Calculated properties

At the HSE06 on r²SCAN geometries level, a Ga atom (bonded to 4 O; 3.83 Å from the defect) at interstitial H (charge +1; as a hydroxyl; nearest metals Ga at 2.4 Å, Ga at 2.7 Å, Ga at 3.1 Å, Ga at 3.3 Å and Ga at 3.3 Å) in glassy Ga₂O₃ (remark: such values missed their lab check; a learned potential made the glass) shows a quadrupole coupling C_Q of ⁷¹Ga of -25.4 MHz. According to TASK on r²SCAN+rVV10 geometries, a short-circuited Pt(111)/Hf₀.₅Zr₀.₅O₂(111)/Pt(111) capacitor with the film in the ferroelectric Pca2_1 phase (10 cation planes thick, ordered alloy, fcc Pt strained to fit the film, abrupt single-domain model, polarization counted from cubic fluorite) (remark: the same calculation in HSE06 missed its lab check; an electrode reconstructed) has an electron barrier (interface that the polarization points away from) of 2.90 eV, an electron barrier (interface that the polarization points toward) of 2.85 eV, a hole barrier (interface that the polarization points away from) of 2.42 eV and a hole barrier (interface that the polarization points toward) of 2.47 eV. At the HSE06 on r²SCAN geometries level, an O atom (bonded to 2 Ga and 2 Zn at 1.85 to 2.35 Å) in amorphous Ga-Zn-O with Ga:Zn = 1:5 (defect-free, quenched sample 4) (remark: such values missed their lab check; a learned potential made the glass; the sign means little, as η is near 1) shows a quadrupole coupling C_Q of ¹⁷O of -4.20 MHz. At the HSE06 level, an Al-on-Hf substitution adjacent to the H interstitial in ferroelectric orthorhombic HfO₂ (charge -1, spin 1/2, about C1 symmetry, nucleus: O with 4 Hf at 2.10 to 2.27 Å, 2.27 Å from the atom with the most spin) (remark: this charge is never the stable one; the electron may be partly the host's own) shows an isotropic ¹⁷O hyperfine coupling a of -13.4 MHz, an axial ¹⁷O hyperfine coupling b (A∥ = a + 2b) of -6.82 MHz, a net spin on the atom (in its Voronoi cell) of 0.093 electrons, a net s spin on the atom (in its PAW sphere) of 0.001 electrons and a net p spin on the atom (in its PAW sphere) of 0.024 electrons. At the r²SCAN-D4/SMD//B3LYP-D4 level, Ge–Ge bond breaking in Ge(OGeH₃)₃–GeH₃ by HF₂⁻ in aqueous medium, a molecular model of germanium covered by its native oxide (3 further explicit waters, etchant at 1 mol/L, associative path) (remark: this method missed its lab check) shows a Gibbs energy of the reactant complex relative to the separated reactants (25 °C) of 15.2 kJ/mol, a Gibbs energy of the first transition state relative to the separated reactants (Ge-F forms, 25 °C) of 53.6 kJ/mol, a Gibbs energy of the first intermediate relative to the separated reactants (adduct, 25 °C) of 24.9 kJ/mol, a Gibbs energy of the second intermediate relative to the separated reactants (with the bond broken and a new group on the center, 25 °C) of 126.0 kJ/mol, a Gibbs energy of the third transition state relative to the separated reactants (H transfer, 25 °C) of 120.8 kJ/mol and a Gibbs energy of the product complex relative to the separated reactants (25 °C) of -10.9 kJ/mol. According to ωB97M-V//r²SCAN+rVV10, WF₆/GaAs(110)-(OH,H) with one OH on every top Ga and one H on every top As (coverage 0.74 per nm², reacted: WOF6 (with O from the surface, on Ga)) (remark: not checked against measurements; the surface is metastable, as it has a lower form; other products may be lower) has a reactive adsorption energy from the gas (negative if exothermic) of -1.55 eV. At the PBEsol on HSE06 geometries level, a Rh-on-Hf substitution in HfO₄Zr in Pc (polar orthorhombic phase, Hf and Zr in alternate (001) planes, charge +1, spin 1, about C1 symmetry, nucleus: Hf with 7 O at 2.02 to 2.40 Å, 3.43 Å from the atom with the most spin) (remark: hardly checked against measurements for such a metal; the isotropic part lacks core polarization) shows an isotropic ¹⁷⁷Hf hyperfine coupling a of 3.63 MHz and an axial ¹⁷⁷Hf hyperfine coupling b (A∥ = a + 2b) of 0.69 MHz. According to PBEsol ΔSCF on r²SCAN+rVV10 geometries, a C atom (in C5H5; bonded to H and 2 C, and to Cu of the surface; one of 5 alike) of reacted LaCp3 (split into C10H10La (on Cu) and C5H5 (on Cu)) on uncovered (111) face of copper (coverage 1.14 per nm²) (remark: its lab check passed, but had no case like this; other products may be lower) has a core-level C 1s binding energy (from the Fermi level, calibrated to one measured line) of 284.32 eV. At the PBE0-D3(BJ)//ωB97X-D3(BJ) level, gaseous Ti(CH2Ph)Cl3 (name: (benzyl)trichlorotitanium) (remark: not checked against measurements) shows a vertical ionization energy of 8.43 eV, an adiabatic ionization energy of 8.06 eV, a vertical electron affinity of 1.89 eV, an adiabatic electron affinity of 2.39 eV and an anion vertical detachment energy of 2.74 eV. At the level of a mean-field microkinetic model on r²SCAN+rVV10//rev-vdW-DF2 (worse than guessing on published processes), thermal ALD of Ru on Ru(10-15) from Ru(acac)3, then O3, then H2 (doses: 10 Pa for 2 s then 100 Pa for 10 s then 100 Pa for 10 s, with 5 s purges, acac: acetylacetonate) (remark: this model missed its lab check; every site acts as a step edge in the model; the precursor already loosens a ligand as it lands; the model has no sink for the precursor's carbon, so any that stays limits growth) shows a lowest temperature of the ALD window (scanned from 50 to 400 °C) of 150 °C. At the ωB97X-D3(BJ) level, gaseous Co(MeCp)(chd)⁺ (doublet, cation of: (1,3-cyclohexadiene)(methylcyclopentadienyl)cobalt) shows a zero-point energy of 6.542 eV. At the r²SCAN on HSE06 geometries level, a La-on-Al substitution adjacent to a Zr-on-Al substitution in α-Al₂O₃ (charge +2, spin 1/2, about C1 symmetry, nucleus: O with 3 Al at 1.87 to 1.94 Å, 1 O at 2.09 Å and 1 La at 2.21 Å, 2.09 Å from the atom with the most spin) (remark: in a test radical the isotropic part was over 25% off the all-electron value) shows an isotropic ¹⁷O hyperfine coupling a of -83.5 MHz and an axial ¹⁷O hyperfine coupling b (A∥ = a + 2b) of -59.5 MHz. According to HSE06 on r²SCAN+rVV10 geometries, (Ba, Hf) co-substituted perovskite SrTiO₃ (4 Ba on Sr sites and 4 Hf on Ti sites per 8 formula units) (one quasi-random cell, stress-free, space group Cc) (remark: not checked against measurements) has a calculated band gap of 4.23 eV. At the HSE06 on r²SCAN+rVV10 geometries level, a bilayer of BiTeBr (Br-Bi-Te from the bottom) on BiTeBr (Te-Bi-Br from the bottom) in AbC BcA stacking (sites lettered from the bottom, anions in capitals) (remark: not checked against measurements) shows a calculated band gap of 2.13 eV. According to rev-vdW-DF2, CCHC* → CHC* + C* on O/Rh(211) (O precoverage = 19.7 nm⁻²) (1.07 nm² cell) (remark: this method missed its lab check on clean surfaces' barriers; the surface itself rearranges; the layer rearranges into a higher form than its reference, and a lower one may exist; an adsorbed state may be short-lived; may include a further rebuilding of the surface) has a reverse activation barrier from the separately adsorbed products of 1.71 eV. According to r²SCAN+rVV10//rev-vdW-DF2, SiH₄(ad) → SiH₃(ad) + H(ad) on RuSi(110) (CsCl prototype, Ru/Si-terminated) with Ru precoverage 16.5 nm⁻² (0.97 nm² cell) (remark: the same calculation in rev-vdW-DF2 missed its lab check on clean surfaces' barriers; the program warned about an electronic state; may include the slab's own magnetism; no saddle, as the path falls straight to the products; a reactant or product has no intact minimum; further bonds break past the saddle) has an energy of the proposed path's top above the separately adsorbed products of 0.28 eV. According to rev-vdW-DF2, the conversion of one adsorbed N₂H₄ to 2 adsorbed NH₂ species on the molybdenum (110) surface precovered by C₆H₆ at an areal density of 1.1 per nm² (1.75 nm² cell) (remark: this method missed its lab check on clean surfaces' barriers; the clean surface's cell may differ in width) has an energy of the transition state less that on the clean surface, both relative to the gas of 0.34 eV. At the r²SCAN ΔSCF on r²SCAN+rVV10 geometries level, a C atom (bonded to O and 2 C) of intact adsorbed acetylacetone (enol) on (0001) face of wurtzite-structure ZnO after hydroxylation, carrying 5.6 OH bridges per nm² (coverage 0.92 per nm²) (remark: not checked against measurements; the slab has an unscreened polarization field; at best metastable, as a reacted form is lower; a bond of the surface opens; less sure, as electrons probably drifted into a level that the hole pulls down) shows a core-level C 1s binding-energy shift (relative to C bonded to O and 2 C in gaseous Hacac, 1.25, 1.43 and 1.50 Å from its heavy neighbours) of -3.00 eV and a final-state (screening) part of the C 1s shift (relative to C bonded to O and 2 C in gaseous Hacac, 1.25, 1.43 and 1.50 Å from its heavy neighbours) of -1.86 eV. At the optB88-vdW//rev-vdW-DF2 level, SiH2I2 adsorbed on Si-terminated PtSi(011) (axes b < a < c) precovered with 3.8 CH3 per nm² (1.58 nm² cell) (remark: the same calculation in rev-vdW-DF2 missed its lab check on clean surfaces; it binds differently on the clean surface) shows a change in adsorption energy from the clean surface (positive if weaker) of -0.05 eV. At the harmonic transition-state theory on r²SCAN+rVV10//rev-vdW-DF2 level, Si(CH₃)₃(OH)* dissociation into Si(CH₃)₃* and OH* on W(110) (remark: the same calculation in rev-vdW-DF2 missed its lab check on barriers) shows a log10 of the forward rate constant in s⁻¹ (200 °C) of 5.6, a log10 of the forward rate constant in s⁻¹ (300 °C) of 6.6, a log10 of the forward rate constant in s⁻¹ (400 °C) of 7.3, a log10 of the backward rate constant in s⁻¹ (300 °C, per site at unit coverages) of 0.3 and a log10 of the reaction probability per collision from the gas (300 °C) of -0.3. At the r²SCAN+rVV10 level, a shorted capacitor of polar (Pca21) Hf0.5Zr0.5O2 (001) between O-ended IrO2(100) electrodes (8 cation planes thick, ordered alloy, rutile IrO2 strained to fit the film, abrupt single-domain model, polarization counted from cubic fluorite, with 1/2 O added for each outermost cation at its top interface, polarized toward the top interface, at the interface that the polarization points toward) (remark: not checked against measurements; an electrode reconstructed; the film reconstructed here) shows a distance from the film's outermost cations to the electrode's first plane of 1.84 Å, a buckling of the electrode's first plane of 0.65 Å, a Bader charge of the nearer half of the electrode of 0.15 e/nm², a mean Bader charge of the film's outermost O of -1.14 e and a greatest height of the film's O beyond its outermost cations of 1.77 Å. At the HSE06 ΔSCF on r²SCAN+rVV10 geometries level, a C atom (bonded to 3 H and C; one of 6 alike) of intact adsorbed Al(iPr)3 on α-cristobalite SiO2(101) with 4.9 single silanols per nm² (coverage 0.61 per nm²) (remark: not checked against measurements) shows a core-level C 1s binding-energy shift (relative to C bonded to 3 H and C in gaseous Al(iPr)3, a mean over 6 such atoms) of -1.05 eV. According to HSE06 on r²SCAN+rVV10 geometries, a bilayer of GaSe-type GaInSe2 (Se-Ga-In-Se from the bottom) on GaSe-type GaInSe2 (Se-In-Ga-Se from the bottom) in AbbA BccB stacking (sites lettered from the bottom, anions in capitals) (remark: not checked against measurements) has a mean electrostatic potential at the upper layer's atoms minus the lower's of -12.3 mV. At the r²SCAN+rVV10 level, the etch step (*Ge)2(*GeH)Si(OH) + H2O(g) → (*Ge)2Si(OH)2 + *GeH2 (H2O breaking the Si-Ge dimer bond) on (2×1) Si₀.₅Ge₀.₅(100) with one hydrogen atom chemisorbed on each atom of the surface dimers (at the Si that starts bonded to O at 1.66, Ge at 2.39, Ge at 2.39 and Ge at 2.46 Å, whose 2.46 Å bond breaks, 1.22 nm² cell) (remark: one random arrangement of the alloy) shows a zero-point correction to the activation barrier (from the adsorbed state) of -0.02 eV and a zero-point correction to the adsorption energy before reaction of 0.08 eV. At the HISS level, interstitial H near the pseudomorphic In₀.₅Ga₀.₅As/InP(001) interface (3.4 Å into the InP from interface 1, bonded to 1 P at charge +1, bonded to 1 In at charge -1) (remark: one site in one model; a metastable level in HSE06; its depth differs with its charge; the same calculation in HSE06 missed its lab check) shows a transition level above valence band of In0.5Ga0.5As (0/-1) of 0.70 eV. According to rev-vdW-DF2, Al(CH3)2Cp adsorbed on Al/Cu-terminated θ-CuAl2(101) has a zero-point energy change on adsorption of -0.01 eV, a net Bader charge on the adsorbate of -0.20 e, a work function change on adsorption (one adsorbate per 1.41 nm²) of -0.20 eV and a highest harmonic wavenumber of the adsorbate of 3134 cm-1. According to TASK, interstitial N near the interface of amorphous HfO2 on amorphous InGaZn4O7 (0.6 Å into the amorphous HfO2 from interface 2, bonded to 3 O at charge +5, bonded to 1 Hf + 1 In + 1 O + 1 Zn at charge -1) (remark: one site in one model; includes a wider rearrangement of the stack; not converged with the cell's size; its depth differs with its charge; the same calculation in HSE06 missed its lab check) has a transition level above valence band of amorphous InGaZn4O7 (+5/+4) of 0.63 eV, a transition level above valence band of amorphous InGaZn4O7 (+4/+3) of 0.59 eV and a transition level above valence band of amorphous InGaZn4O7 (+3/+2) of 0.90 eV. At the r²SCAN level, an O atom (bonded to 2 In and 1 Ga; 2.94 Å from the defect) at an O vacancy (charge +2; the missing O was bonded to 3 In; nearest metals In at 2.1 Å, In at 2.3 Å, In at 2.4 Å, In at 3.0 Å and In at 3.2 Å) in a-InGaZnO (In:Ga:Zn = 5:1:6) (remark: such values missed their lab check; a learned potential made the glass) shows a quadrupole coupling C_Q of ¹⁷O of 4.93 MHz and a field-gradient asymmetry η of 0.36. According to RPBE-D3//r²SCAN+rVV10, Hf(NEtMe)4 adsorbed on GaN(0001), with NH2 on three in four of the top Ga atoms and NH3 on the rest (coverage 0.95 per nm², intact) (remark: not checked against measurements; the slab has an unscreened polarization field) has an adsorption energy (negative if bound) of -0.90 eV. At the r²SCAN level, dissolved Cr in Ta in Im-3m (remark: this method missed its lab check) shows an equilibrium activation energy of diffusion as an interstitial, from its most stable site of 3.44 eV. According to ωB97M-V/C-PCM//B3LYP-D4, aqueous-phase Si–N bond breaking by H₃PO₄ in silicon nitride modeled by the SiF₃-NHSiF₃ cluster (3 further explicit waters, etchant at 1 mol/L, associative path) (remark: this method missed its lab check) has a Gibbs energy of the reactant complex relative to the separated reactants (25 °C) of 32.8 kJ/mol, a Gibbs energy of the first transition state relative to the separated reactants (Si-O forms and 2 H transfers, 25 °C) of 39.1 kJ/mol, a Gibbs energy of the first intermediate relative to the separated reactants (adduct, 25 °C) of -13.5 kJ/mol, a Gibbs energy of the second transition state relative to the separated reactants (Si-O forms, 25 °C) of 16.9 kJ/mol, a Gibbs energy of the second intermediate relative to the separated reactants (adduct, 25 °C) of 9.9 kJ/mol and a Gibbs energy of the third transition state relative to the separated reactants (H transfer, 25 °C) of 31.5 kJ/mol. At the PBEsol + non-self-consistent spin-orbit coupling on rescaled r²SCAN geometries level, an unsupported 0.57-nm-thick nanosheet with (001) faces, made of PTa in I4₁md (4 atomic layers, unlike faces with the top one Ta-terminated, with 9 F atoms/nm² adsorbed in an ordered layer on the top face, 300 K, current along the more conductive in-plane <100> axis) (remark: not checked against measurements) shows a ballistic conductance per width of 5.68 G₀/nm, a ballistic conductance per cross-sectional area of 0.776 ×10¹⁵ S/m², a ratio to the bulk's ballistic conductance per area of 21.7 and a ratio to the bulk's conductivity (at the same constant relaxation time) of 22.3.